Calculated properties

amorphous InGaZnO4 surface with OH at an areal density of 6.9 nm⁻², I atom (bonded to Si; accepting 2 H bonds from O) of intact adsorbed SiH2I2, θ = 0.86 nm⁻² | r²SCAN+rVV10 (remark: one small patch, and a learned potential made the glass; the surface is metastable, as it has a lower form; at best metastable, as a reacted form is lower) | iodine–silicon bond length 2.69 Å | d_min(H···A) for H-bonds accepted from O 2.81 Å | height relative to the topmost heavy atom of the surface before adsorption 1.4 Å
α-cristobalite SiO2(101) with 4.9 single silanols per nm², C atom (in C4H11HfO3; bonded to 2 H, O and C; one of 2 alike) of the adsorbed product of the step O-Hf(OEt)3* + H2O → O-Hf(OH)(OEt)2* + EtOH (earlier: Hf(OEt)4 monomer binds at O-H and loses OEt as EtOH), coverage 0.61 per nm² | r²SCAN ΔSCF on r²SCAN+rVV10 geometries (remark: its lab check passed, but had no case like this; the product may have lower forms) | C 1s core ionization energy (relative to the vacuum level of the surface with no adsorbate, calibrated using one experimental peak) 291.77 eV
silicon (100)-(2×1) surface, dimer dangling bonds each saturated by one H, reaction Si-H* + SiMe3Cl → Si-SiMe3* + HCl (ligand exchange on a hydrogen-ended surface), surface cell area 1.18 nm² | r²SCAN+rVV10 (remark: not checked against measurements) | adsorption energy before reaction, E(adsorbed) − E(separated) -0.29 eV | overall reaction energy, from separated reactants to separated products 0.84 eV | energy of reaction from isolated reactants to adsorbed products, before any product desorbs 0.83 eV | desorption energy of the gaseous product 0.02 eV
a-HfO2 slab with 6.7 surface OH per nm², tetrakis(dimethylamido)hafnium adsorbed on a full inhibitor layer of methoxytrimethylsilane (bound by SiMe3(OMe) + H* → SiC3H9* + CH4O; 2.5 per nm²), less one molecule per cell,, at a gas pressure of 10 Pa, in a 1.19 nm² simulation cell | transition-state theory on optB88-vdW//r²SCAN+rVV10 (remark: not checked against measurements; one patch of a glass that a learned potential made; with estimated vibrations) | log10 of the equilibrium fractional coverage by the intact molecule at 250 °C, ignoring reactions -4.0
loss of one H atom from adsorbed NH2NH to the Ru(0001) surface, leaving NHNH* and H* | rev-vdW-DF2 (remark: this method missed its lab check) | Ea from the adsorbed reactant 1.23 eV